According to BEEF-vdW on rescaled rev-vdW-DF2 geometries, substitutional Zr at the Mo site 4.6 Å below the Si-terminated (10-11) surface of hexagonal MoSi2 (remark: the same calculation in rev-vdW-DF2 missed its lab check on pure metals) has a reaction energy ΔE for host + Zr(s) → Zr-substituted host + Mo(s) of 0.26 eV.
At the PBEsol on r2SCAN geometries level, Y at an Mo site in a-MoN (site average) (remark: not checked against measurements; a learned potential made the glass; the glass settled further at some sites) shows an E_sub with μ_Y and μ_Mo set to the bulk elements of -1.02 eV.
At the RPBE on r2SCAN geometries level, Zr at an W site in a-W50Si20N30 (site average) (remark: not checked against measurements; a learned potential made the glass) shows an E_sub with μ_Zr and μ_W set to the bulk elements of -1.55 eV.
According to PBEsol on r2SCAN geometries, B at an Ni site in a-Ni60Nb40 (site average) (remark: not checked against measurements; a learned potential made the glass; only 2 sites gave a value) has an E_sub with μ_B and μ_Ni set to the bulk elements of -0.18 eV.
At the rev-vdW-DF2 level, a single titanium atom in place of N in the top plane of the TiN (100) surface (Ti moves off-site on relaxation) (remark: this method missed its lab check on pure metals; magnetic, but relaxed without spin; metastable, as the impurity lies lower away from the site) shows a defect formation energy of substitutional Ti at N site, referenced to elemental solid Ti and gaseous NH3 minus 3/2 H2 of 4.69 eV.
According to PBEsol on r2SCAN geometries, Ni-site V in amorphous Ni50Zr50 (site average) (remark: not checked against measurements; a learned potential made the glass; only 2 sites gave a value) has an E_sub with μ_V and μ_Ni set to the bulk elements of 1.59 eV.
At the rev-vdW-DF2 level, a single Ta-for-Co substitution in the surface plane of CoSi2(110) with mixed Co/Si termination (remark: this method missed its lab check on pure metals) shows a substitution energy ΔE_sub (Ta source: solid Ta, Co sink: bulk ferromagnetic Co) of 1.44 eV.
According to RPBE on rescaled rev-vdW-DF2 geometries, substitutional Ga at a site 4.5 Å below the Ti(0001) surface (remark: the same calculation in rev-vdW-DF2 missed its lab check on pure metals; magnetic, but relaxed without spin) has a Ga-on-Ti defect formation energy E_f (chemical potentials: gas-phase GaH3 − 3/2 H2 for Ga, elemental solid for Ti) of -2.22 eV.
According to BEEF-vdW on rescaled rev-vdW-DF2 geometries, Pt-doped Ru(10-11) (one substitutional Pt in the topmost layer) (remark: the same calculation in rev-vdW-DF2 missed its lab check on pure metals) has a reaction energy ΔE for host + Pt(s) → Pt-substituted host + Ru(s) of -0.80 eV and an E_segr from a like site at 4.4 Å depth to this site (negative if exothermic) of -0.83 eV.
At the BEEF-vdW on rescaled rev-vdW-DF2 geometries level, substitutional F on a top-layer site of the ferromagnetic Ni(100) surface (F moves off-site on relaxation) (remark: the same calculation in rev-vdW-DF2 missed its lab check on pure metals) shows a ΔE_sub for μ(F) = E(HF gas) − ½ E(H2 gas) and μ(Ni) = E(FM solid Ni) of -0.12 eV and an E_segr from a like site at 5.2 Å depth to this site (negative if exothermic) of -2.99 eV.
According to RPBE on rescaled rev-vdW-DF2 geometries, a single Sc_Mo defect on a site 4.0 Å under the stepped (321) surface of Mo (remark: the same calculation in rev-vdW-DF2 missed its lab check on pure metals) has a reaction energy ΔE for host + Sc(s) → Sc-substituted host + Mo(s) of -0.02 eV.
At the BEEF-vdW on rescaled rev-vdW-DF2 geometries level, substitutional H at a site 2.5 Å below the Cu(110) surface (H at the vacancy edge, cost of creating the vacancy included) (remark: the same calculation in rev-vdW-DF2 missed its lab check on pure metals) shows a H-for-Cu substitution energy vs. ½ H2(g) and bulk Cu of 1.31 eV and an E_segr from a like site at 3.7 Å depth to this site (negative if exothermic) of -0.10 eV.
According to PBEsol on r2SCAN geometries, Ga on Zr's site in amorphous Ni50Zr50 (mean over sites) (remark: not checked against measurements; a learned potential made the glass; only 2 sites gave a value) has an E_sub with μ_Ga and μ_Zr set to the bulk elements of -0.58 eV.
At the r2SCAN+rVV10 on rescaled rev-vdW-DF2 geometries level, one In atom filling a single Si vacancy 5.1 Å beneath the Si/Ti-terminated (0001) facet of Ti5Si3 (remark: the same calculation in rev-vdW-DF2 missed its lab check on pure metals; the slab may have a lower magnetic state; run without spin, though it may be magnetic) shows an In-on-Si defect formation energy E_f (chemical potentials: gas-phase InH3 − 3/2 H2 for In, elemental solid for Si) of 0.15 eV.
According to rev-vdW-DF2, Sb_Sc in ScSi(010) (Sc-terminated, top-plane site) (c < a < b setting, Sb moves off the lattice site on relaxation) (remark: this method missed its lab check on pure metals; metastable, as the impurity lies lower away from the site) has a Sb-on-Sc defect formation energy E_f (chemical potentials: gas-phase SbH3 − 3/2 H2 for Sb, elemental solid for Sc) of 0.50 eV and an E_segr from a like site at 4.8 Å depth to this site (negative if exothermic) of -1.28 eV.
At the RPBE on r2SCAN geometries level, Sn at an Zr site in a-ZrB2 (site average) (remark: not checked against measurements; a learned potential made the glass) shows an E_sub with μ_Sn and μ_Zr set to the bulk elements of 3.45 eV.
According to BEEF-vdW on rescaled rev-vdW-DF2 geometries, one Zn atom filling a single Si vacancy 0.7 Å beneath the Si/Ti-terminated (210) facet of TiSi (b < c < a setting) (remark: the same calculation in rev-vdW-DF2 missed its lab check on pure metals; run without spin, though it may be magnetic) has a reaction energy ΔE for host + Zn(s) → Zn-substituted host + Si(s) of 1.48 eV and an E_segr from a like site at 5.0 Å depth to this site (negative if exothermic) of 0.20 eV.
According to rev-vdW-DF2, H occupying a single Si vacancy 1.4 Å below the MnP-type RhSi(011) surface with Si termination (axes b < a < c, H sits at the side of the vacancy, whose formation is included) (remark: this method missed its lab check on pure metals) has a H-for-Si substitution energy vs. ½ H2(g) and bulk Si of 2.41 eV and an E_segr from a like site at 4.2 Å depth to this site (negative if exothermic) of -0.16 eV.
According to RPBE on r2SCAN geometries, Re at an Cu site in a-Cu50Zr50 (site average) (remark: not checked against measurements; a learned potential made the glass) has an E_sub with μ_Re and μ_Cu set to the bulk elements of 0.22 eV.
At the rev-vdW-DF2 level, H substituting for one Si atom at a depth of 0.4 Å in Si-terminated ZrSi2(021) (axes c < a < b, H sits at the side of the vacancy, whose formation is included) (remark: this method missed its lab check on pure metals) shows a H-for-Si substitution energy vs. ½ H2(g) and bulk Si of 0.63 eV and an E_segr from a like site at 5.3 Å depth to this site (negative if exothermic) of -1.56 eV.
According to PBEsol on r2SCAN geometries, Na at an Ta site in a-Ir45Ta55 (site average) (remark: not checked against measurements; a learned potential made the glass; only 2 sites gave a value) has an E_sub with μ_Na and μ_Ta set to the bulk elements of 3.24 eV.
According to RPBE on r2SCAN geometries, P on Ni's site in amorphous Ni50Ta50 (mean over sites) (remark: not checked against measurements; a learned potential made the glass; only 2 sites gave a value) has an E_sub with μ_P and μ_Ni set to the bulk elements of -0.87 eV.
At the RPBE on rescaled rev-vdW-DF2 geometries level, Sc-doped W(110) (one substitutional Sc in the topmost layer) (remark: the same calculation in rev-vdW-DF2 missed its lab check on pure metals) shows a reaction energy ΔE for host + Sc(s) → Sc-substituted host + W(s) of -0.91 eV and an E_segr from a like site at 4.4 Å depth to this site (negative if exothermic) of -1.10 eV.
At the r2SCAN+rVV10 on rescaled rev-vdW-DF2 geometries level, a single Hf_Si substitution 5.4 Å below the Si-terminated (021) surface of C49-TiSi2 (axes a < c < b) (remark: the same calculation in rev-vdW-DF2 missed its lab check on pure metals; the real surface would probably be partly covered by its own adatoms) shows a reaction energy ΔE for host + Hf(s) → Hf-substituted host + Si(s) of 1.28 eV.
At the RPBE on rescaled rev-vdW-DF2 geometries level, Ir substituting for one Al atom at a depth of 5.7 Å in Al-terminated NiAl(100) (remark: the same calculation in rev-vdW-DF2 missed its lab check on pure metals; the clean slab may be magnetic) shows a reaction energy ΔE for host + Ir(s) → Ir-substituted host + Al(s) of 1.35 eV.
At the PBEsol on r2SCAN geometries level, In at an Zr site in a-Ni50Zr50 (site average) (remark: not checked against measurements; a learned potential made the glass; only 2 sites gave a value) shows an E_sub with μ_In and μ_Zr set to the bulk elements of -0.14 eV.
At the RPBE on r2SCAN geometries level, Bi on W's site in amorphous W64B20N16 (mean over sites) (remark: not checked against measurements; a learned potential made the glass) shows an E_sub with μ_Bi and μ_W set to the bulk elements of 4.14 eV.
According to r2SCAN, K on Ta's site in amorphous Ta75Si25 (mean over sites) (remark: not checked against measurements; a learned potential made the glass) has an E_sub with μ_K and μ_Ta set to the bulk elements of 6.12 eV.
According to BEEF-vdW on rescaled rev-vdW-DF2 geometries, H in place of one Ni atom in the top plane of the Ni-terminated δ-Ni2Si(100) surface (axes b < a < c, H sits at the side of the vacancy, whose formation is included) (remark: the same calculation in rev-vdW-DF2 missed its lab check on pure metals; the clean slab may be magnetic) has an E_sub(H_Ni), references ½ H2 gas and FM solid Ni of 0.50 eV.
According to rev-vdW-DF2, one Rh atom filling a single Al vacancy 4.1 Å beneath the Al/Co-terminated (110) facet of CoAl (remark: this method missed its lab check on pure metals) has a reaction energy ΔE for host + Rh(s) → Rh-substituted host + Al(s) of 2.17 eV.
According to BEEF-vdW on rescaled rev-vdW-DF2 geometries, the Zn_Si defect 3.3 Å beneath the Ni/Si-terminated (010) surface of NiSi (b < a < c setting) (remark: the same calculation in rev-vdW-DF2 missed its lab check on pure metals) has a reaction energy ΔE for host + Zn(s) → Zn-substituted host + Si(s) of 0.60 eV and an E_segr from a like site at 5.0 Å depth to this site (negative if exothermic) of -0.07 eV.
According to RPBE on r2SCAN geometries, P at an Mo site in a-Mo2C (site average) (remark: not checked against measurements; a learned potential made the glass) has an E_sub with μ_P and μ_Mo set to the bulk elements of -0.30 eV.